Q: What does ωB97X-D3(BJ) give for gaseous Fe(O2CH)2⁻ (quartet, rearranged, anion of: bis(formato)iron)?
A: The shortest Fe–O distance is 1.903 angstrom.